Computed values

Compound & Space group & System & Method & Result & experiment \\
\hline
PuF$_{5}$ & No. 87 & for T = 300 K & r²SCAN+rVV10 & lattice thermal conductivity 1.8 W/(m K); isotopically pure lattice thermal conductivity 1.8 W/(m K); lattice thermal conductivity in 100 nm grains 1.6 W/(m K); lattice thermal diffusivity 0.74 mm²/s; isochoric heat capacity 2.41 MJ/(m³ K); heat capacity weighted anharmonic linewidth percent of frequency 7.2 & - \\
1:2 ordered perovskite Ta$_{2}$ZnBa$_{3}$O$_{9}$ & - & for T = 300 K & r2SCAN meta-GGA & lattice thermal conductivity 4.7 W/(m K); isotopically pure lattice thermal conductivity 4.8 W/(m K); lattice thermal conductivity in 100 nm grains 3.8 W/(m K); lattice thermal diffusivity 1.9 mm²/s; isochoric heat capacity 2.47 MJ/(m³ K); heat capacity weighted anharmonic linewidth percent of frequency 1.9 & thermal conductivity 3.9 W/(m K) (complex perovskite, ceramic) \\
RuInCa$_{2}$O$_{6}$ & No. 14 & for T = 300 K & r2SCAN meta-GGA & lattice thermal conductivity (a) 4.8 W/(m K); lattice thermal conductivity (b) 4.8 W/(m K); lattice thermal conductivity (c) 4.8 W/(m K) & - \\
Ba2LaAsO6 & Fm-3m & at 600 K & r2SCAN meta-GGA & lattice thermal conductivity 2.2 W/(m K); isotopically pure lattice thermal conductivity 2.2 W/(m K); lattice thermal conductivity in 100 nm grains 1.9 W/(m K); lattice thermal diffusivity 0.82 mm²/s; isochoric heat capacity 2.63 MJ/(m³ K); heat capacity weighted anharmonic linewidth percent of frequency 4.9 & - \\
Bi$_{4}$Ni$_{4}$Zr$_{3}$ & No. 121 & for T = 600 K & r2SCAN meta-GGA & lattice thermal conductivity 3.1 W/(m K); isotopically pure lattice thermal conductivity 3.1 W/(m K); lattice thermal conductivity in 100 nm grains 2.0 W/(m K); lattice thermal diffusivity 1.6 mm²/s; isochoric heat capacity 1.91 MJ/(m³ K); heat capacity weighted anharmonic linewidth percent of frequency 1.4 & - \\
Ba3YRhO6 & R-3c & at 600 K & r2SCAN meta-GGA & lattice thermal conductivity (a) 2.4 W/(m K); lattice thermal conductivity (b) 2.4 W/(m K); lattice thermal conductivity (c) 4.4 W/(m K) & - \\
SnZnF$_{6}$ & No. 148 & for T = 300 K & r2SCAN meta-GGA & lattice thermal conductivity (a) 4.5 W/(m K); lattice thermal conductivity (b) 4.5 W/(m K); lattice thermal conductivity (c) 6.7 W/(m K) & - \\
ordered Ba$_{0.5}$Sr$_{0.5}$AgP & P$\bar{3}$m1 & for T = 600 K & r²SCAN+rVV10 & lattice thermal conductivity 1.8 W/(m K); isotopically pure lattice thermal conductivity 1.8 W/(m K); lattice thermal conductivity in 100 nm grains 1.5 W/(m K); lattice thermal diffusivity 1.1 mm²/s; isochoric heat capacity 1.69 MJ/(m³ K); heat capacity weighted anharmonic linewidth percent of frequency 3.0 & - \\
AgErTe$_{2}$ & No. 113 & for T = 300 K & r²SCAN+rVV10 & lattice thermal conductivity 1.2 W/(m K); isotopically pure lattice thermal conductivity 1.2 W/(m K); lattice thermal conductivity in 100 nm grains 0.88 W/(m K); lattice thermal diffusivity 0.87 mm²/s; isochoric heat capacity 1.42 MJ/(m³ K); heat capacity weighted anharmonic linewidth percent of frequency 4.8 & - \\
BaCaSnSb2 & Cmc21 & at 300 K & r²SCAN+rVV10 & lattice thermal conductivity (a) 0.94 W/(m K); lattice thermal conductivity (b) 0.57 W/(m K); lattice thermal conductivity (c) 0.74 W/(m K) & - \\
Na$_{2}$KP$_{3}$O$_{9}$ & No. 2 & for T = 300 K & r2SCAN meta-GGA & lattice thermal conductivity (a) 1.2 W/(m K); lattice thermal conductivity (b) 1.0 W/(m K); lattice thermal conductivity (c) 1.1 W/(m K) & - \\
VScLa$_{2}$S$_{6}$ & No. 14 & for T = 300 K & r2SCAN meta-GGA & lattice thermal conductivity (a) 2.0 W/(m K); lattice thermal conductivity (b) 2.6 W/(m K); lattice thermal conductivity (c) 2.9 W/(m K) & - \\
AuAsS & No. 29 & for T = 300 K & r²SCAN+rVV10 & lattice thermal conductivity 13 W/(m K); isotopically pure lattice thermal conductivity 13 W/(m K); lattice thermal conductivity in 100 nm grains 6.2 W/(m K); lattice thermal diffusivity 7.5 mm²/s; isochoric heat capacity 1.75 MJ/(m³ K); heat capacity weighted anharmonic linewidth percent of frequency 0.79 & - \\
NbInO$_{4}$ & No. 12 & for T = 600 K & r2SCAN meta-GGA & lattice thermal conductivity (a) 2.9 W/(m K); lattice thermal conductivity (b) 4.7 W/(m K); lattice thermal conductivity (c) 2.6 W/(m K) & - \\
BaFe$_{2}$P$_{2}$O$_{7}$F$_{2}$ & No. 59 & for T = 300 K & r²SCAN+U & lattice thermal conductivity 2.0 W/(m K); isotopically pure lattice thermal conductivity 2.0 W/(m K); lattice thermal conductivity in 100 nm grains 1.6 W/(m K); lattice thermal diffusivity 0.88 mm²/s; isochoric heat capacity 2.22 MJ/(m³ K); heat capacity weighted anharmonic linewidth percent of frequency 5.0 & - \\
LaSr$_{2}$SbO$_{6}$ & No. 14 & for T = 600 K & r2SCAN meta-GGA & lattice thermal conductivity (a) 1.4 W/(m K); lattice thermal conductivity (b) 1.4 W/(m K); lattice thermal conductivity (c) 1.4 W/(m K) & - \\